GGA-PBEsol predicts that MgSnSSe in R3m, #160 has a calculated minimum direct band gap of 0.687 eV.

LDA (VWN) gives Mg₂OsH₆ in Fm3̄m, #225 ((111) in-plane biaxial strain of +1.5%) a calculated minimum direct band gap of 3.160 eV.

r²SCAN gives an ultrathin sheet of GeS a calculated minimum direct band gap of 2.152 eV.

r²SCAN predicts that Pb3Nb2SnO9 in Pm has a calculated minimum direct band gap of 2.460 eV.

HSE06@PBE gives LaYGa₂O₆ in P4/mmm, #123 (P = 3 GPa) a calculated minimum direct band gap of 4.921 eV.

GGA-PBE gives Cd2HgTe3 in Imm2 (remark: doubtful: the gap is so narrow that the bands may be crossed or inverted) a calculated minimum direct band gap of 0.065 eV.

PW91 gives Sc₃AlN₄ in C2/m, #12 (+6.75% shear, axes [100] and [010]) a calculated minimum direct band gap of 1.402 eV.

GW (G0W0@PBE) predicts that LiC in Immm, #71 ((010) in-plane biaxial strain of +3%) has a calculated minimum direct band gap of 5.562 eV.

GGA-PBE gives γ-Ca2SiO4 in Pnma a calculated minimum direct band gap of 4.473 eV.

PBE0@PBE gives KNbO₃ in P4mm, #99 a calculated minimum direct band gap of 4.965 eV.

HSE06@PBE gives YGa₂AlAs₄ in Pm, #6 a calculated minimum direct band gap of 1.472 eV.

GGA-PBE gives Cd₂AlIn₃O₈ in R3̄m, #166 (under biaxial strain of +3.6% in the (0001) plane, other dimensions fixed) a calculated minimum direct band gap of 0.720 eV.